DFT results

## thermal ALD of Ir on the Ir(111) surface from alternating pulses of IrH(PF3)4 and 1,3-cyclohexadiene (CHD), doses: 10 Pa for 2 s then 100 Pa for 10 s, with 5 s purges, chd: 1,3-cyclohexadiene
a mean-field microkinetic model on optB88-vdW//rev-vdW-DF2 (worse than guessing on published processes) results
remark: this model missed its lab check; no growth of Ir, with solid C favoured; that may be false, as this functional puts deposition too far uphill
net Ir growth per cycle (200 °C): 0.024 atoms/nm²
net Ir growth per cycle (300 °C): 0.00 atoms/nm²
net Ir growth per cycle (400 °C): 0.00 atoms/nm²